Formula	Symmetry	Case	Theory	Result
ZrGeO4	Cmmm	+0.75% biaxial strain in the (001) plane	PBEsol	strain-induced change in total energy 1.221 meV atom⁻¹; average in-plane normal stress (+ tensile, − compressive) 2.692 GPa
AlB$_3$P$_4$	Cm, no. 8	+1.6% biaxial strain in the (010) plane, other dimensions held	PBEsol	strain-induced change in total energy 7.570 meV atom⁻¹; average in-plane normal stress (+ tensile, − compressive) 5.448 GPa
Cu$_2$CdSnS$_2$Se$_2$	C2, no. 5	+1.5% biaxial strain in the (001) plane	r2SCAN	strain-induced change in total energy 2.701 meV atom⁻¹; average in-plane normal stress (+ tensile, − compressive) 1.254 GPa
Ir$_3$Ga$_2$Al	P4/mmm, no. 123	+1.5% biaxial strain in the (001) plane, other dimensions held	LDA	strain-induced change in total energy 10.36 meV atom⁻¹; average in-plane normal stress (+ tensile, − compressive) 7.904 GPa
MgZn$_2$SeTe$_2$	P3m1, no. 156	+2.4% uniaxial strain along [0001]	PBEsol	strain-induced change in total energy 3.462 meV atom⁻¹; uniaxial stress σ (positive in tension) 1.754 GPa
Nb2Pt	I4/mcm	+0.8% biaxial strain in the (001) plane	PET-MAD-S 1.6 (machine-learned potential)	strain-induced change in total energy 2.686 meV atom⁻¹; average in-plane normal stress (+ tensile, − compressive) 3.161 GPa
BaNiSn$_3$	I4mm, no. 107	+2% biaxial strain in the (001) plane, other dimensions held	PET-OMAD-S (machine-learned potential)	strain-induced change in total energy 8.126 meV atom⁻¹; average in-plane normal stress (+ tensile, − compressive) 2.483 GPa
wurtzite aluminium nitride	P6$_3$mc, no. 186	+3.38% shear strain between [0001] and [11-20]	optB88-vdW	strain-induced change in total energy 4.393 meV atom⁻¹; τ$_{shear}$ 3.956 GPa